DFT results

With r2SCAN+rVV10, we obtain for the reaction As-Se + HF → As-F + H-Se of one molecule with one As-Se bond in As₂Se₃ (amorphous) (pre-reaction complex at a representative 2.4 Å As–Se bond, attacked As coordinated by 3 Se, leaving Se by 2 As at 100° to that bond) (remark: a learned potential made the glass) a Bader atomic charge Q of the attacked arsenic centre of 0.49 e, a Bader effective charge of the departing Se atom of -0.31 e, a partial charge (Bader) on the molecule's F of -0.80 e and an AIM charge on the hydrogen atom being transferred of 0.70 e.